Calculations on a neutral Fe antisite on the Rh site in BaFeP2Rh (I-4m2) (25-atom cell, from the pure elements) with vdW-DF-cx (remark: doubtful: it includes the strain energy of another functional's geometry) yield a formation energy of 0.10 eV.
With HSE06, we obtain for a neutral Bi antisite on the Cu site in Bi2Cs5Cu (R-3m) (32-atom cell, from the pure elements) (remark: doubtful: it includes the strain energy of another functional's geometry) a formation energy of 0.62 eV.
Calculations on a neutral Si vacancy (next to 4 Ge) in Ge10Si3C3 (P3m1) (48-atom cell, from the pure elements) with SG4 (remark: doubtful: it includes the strain energy of another functional's geometry) yield a formation energy of 0.11 eV.
With PET-OMat-S (machine-learned potential), we obtain for neutral interstitial Au in Au6CuInSn8 (P-3m1) (48-atom cell, from the pure elements) a formation energy of -0.67 eV.
With r2SCAN, we obtain for a neutral Te vacancy (next to 2 Cd and 2 Zn) in ordered Cd0.75Zn0.25Se0.5Te0.5 (Pm) (32-atom cell, from the pure elements) a formation energy of 2.85 eV.
Calculations on a neutral Nb vacancy (site 1 of 8) in ordered NbAs0.25P0.75 (Cm) (32-atom cell, from the pure elements) with PET-OMat-S (machine-learned potential) yield a formation energy of 3.32 eV.
With PBEsol, we obtain for a neutral Hf antisite on the Zr site (site 3 of 3) in CHf3N5Zr3 (Pmm2) (24-atom cell, from the pure elements) a formation energy of 0.12 eV.
Calculations on a neutral Te vacancy (next to 3 Cd and 1 Hg) in Cd5HgSe4Te2 (Cm) (36-atom cell, from the pure elements) with PET-OMAD-S (machine-learned potential) yield a formation energy of 1.73 eV.
Calculations on a neutral O vacancy (next to 1 As) in AsBBaO5 (P3_121) (24-atom cell, from the pure elements) with r2SCAN yield a formation energy of 2.19 eV.
With PBEsol, we obtain for a neutral H interstitial in ScBiSe (P4/nmm) (24-atom cell, from the pure elements) a formation energy of 0.22 eV.
With HSE06, we obtain for a neutral O vacancy (site 4 of 5) in La3O12Ti4 (Amm2) (38-atom cell, from the pure elements) (remark: doubtful: it includes the strain energy of another functional's geometry) a formation energy of 6.30 eV.
With HSE06, we obtain for a neutral Mo-on-Ta antisite in TaMo4 (I4/mmm) (25-atom cell, Ta-rich) (remark: doubtful: it includes the strain energy of another functional's geometry) a formation energy of 0.96 eV.